First-principles data

We ran r²SCAN+U on the (1 1 0) facet of CaMnP2O7 (#2) (outermost layer 2 O, subsurface Mn, from the bulk band edges) and found that its valence band maximum below the vacuum level is 6.96 eV. When the (10-10) surface of SrRu2O6 (P63/mcm) (ending in half a plane of SrO2 over Ru, from the bulk band edges) is calculated with r²SCAN, the valence band maximum below the vacuum level is 5.97 eV. When the (1 0 1) facet of CuInTeS (#24) (outermost layer S, subsurface In, from the bulk band edges) is calculated with HSE06, the valence band maximum below the vacuum level is 5.66 eV. We ran r²SCAN on the (0 1 0) facet of lithium cobalt tin sulfide Li2CoSnS4 (#7) (outermost layer S, subsurface LiCoS, from the bulk band edges) and found that its valence band maximum below the vacuum level is 5.88 eV. We ran r²SCAN+rVV10 on the (0 1 0) facet of Cu2HgSiTe3Se (#8) (outermost layer CuTe, subsurface HgSiTeSe, from the bulk band edges) and found that its valence band maximum below the vacuum level is 5.06 eV. When the (0 1 0) facet of Sr2NdSbO6 (#14) (outermost layer O, subsurface O and SrO, from the bulk band edges) is calculated with r²SCAN (remark: 4f levels left out), the valence band maximum below the vacuum level is 6.23 eV. We ran r²SCAN on the (110) surface of Ba6Fe8S15 (I4/m) (ending in Ba2S over S, from the bulk band edges) and found that its valence band maximum below the vacuum level is 2.69 eV. We ran r²SCAN on the (2 0 -1) facet of monoclinic NiP2 (outermost layer P, subsurface Ni, from the bulk band edges) and found that its valence band maximum below the vacuum level is 5.32 eV. We ran r²SCAN+rVV10 on the (0 1 0) facet of Ba4P2O (#64) (outermost layer Ba, subsurface P, from the bulk band edges) and found that its valence band maximum below the vacuum level is 3.19 eV. When the (1 0 2) facet of MgGa2SiAs4 (#121) (outermost layer MgGa2SiAs4, subsurface MgGa2SiAs4, from the bulk band edges) is calculated with HSE06, the valence band maximum below the vacuum level is 5.48 eV. We ran r²SCAN on the (10-10) surface of hexagonal WO3 (P6/mmm) (ending in half a plane of WO over 2 O, from the bulk band edges) and found that its valence band maximum below the vacuum level is 8.33 eV. When the (0 1 1) facet of Na2S2O6·2H2O (#62) (outermost layer O, subsurface O and Na, from the bulk band edges) is calculated with HSE06, the valence band maximum below the vacuum level is 8.37 eV.